Q: What does hybrid DFT (HSE06) give for Sr7Sn23Sb2O32 (P1)?
A: The heat of formation is -1.6 eV/atom.

Q: What does DFT (r2SCAN) give for Li2AuSc2O4Cl (01-15) (R-3m) (remark: perhaps lowered by a distortion)?
A: The surface energy is 0.6 J m⁻².